1. α-cristobalite silicon dioxide: non-SCC DFTB (tight binding) relative energy E_rel (reference: Fd-3m structure) -27.00 meV atom⁻¹